## In$_2$Sb$_4$O$_8$BrCl (I4/mmm, No. 139)
DFT (PBEsol) results
enthalpy of formation: -1.44 eV/atom

## Ca2Zn3Al (P63/mmc), (10-10) surface, 4.8 Å film
DFT-LDA results
WF: 1.79 eV